First-principles data

ferroelectric Pca2_1 ZrO₂(111) film sandwiched between Ru(0001) electrodes under short-circuit conditions, 10-cation-plane film, Ru (hcp) strained to match, abrupt contacts, single-domain state, P vs. cubic fluorite by r2SCAN+rVV10 (remark: this method missed its lab check; includes any change in the interface's bonding) → switching-induced shift of the electron injection barrier (P away from minus toward the electrode) -0.25 eV, screening length λ_eff -0.032 Å
a shorted capacitor of polar (Pca21) Hf0.5Zr0.5O2 (001) between Mo(110) electrodes, 8 cation planes thick, ordered alloy, bcc Mo strained to fit the film, abrupt single-domain model, polarization counted from cubic fluorite, with 1 O removed for each outermost cation at its top interface, at the top electrode by LDA on r2SCAN+rVV10 geometries (remark: the same calculation in r2SCAN+rVV10 missed its lab check; includes any change in the interface's bonding) → switching-induced shift of the electron injection barrier (P away from minus toward the electrode) 0.70 eV
short-circuited Pt/o-Hf₀.₅Zr₀.₅O₂/Pt heterostructure (polar Pca2_1 phase, all layers (111)-oriented), 6 cation planes thick, ordered alloy, fcc Pt strained to fit the film, abrupt single-domain model, polarization counted from cubic fluorite, with 1 O added for each outermost cation at its top interface, at the bottom electrode by r2SCAN+rVV10 (remark: this method missed its lab check; an electrode reconstructed; includes any change in the interface's bonding) → switching-induced shift of the electron injection barrier (P away from minus toward the electrode) 0.21 eV, screening length λ_eff 0.028 Å
a shorted capacitor of polar (Pca21) Hf0.5Zr0.5O2 (001) between W(110) electrodes, 8 cation planes thick, ordered alloy, bcc W strained to fit the film, abrupt single-domain model, polarization counted from cubic fluorite, with 1/6 O added for each outermost cation at its top interface, at the top electrode by LDA on r2SCAN+rVV10 geometries (remark: the same calculation in r2SCAN+rVV10 missed its lab check; includes any change in the interface's bonding) → switching-induced shift of the electron injection barrier (P away from minus toward the electrode) -0.42 eV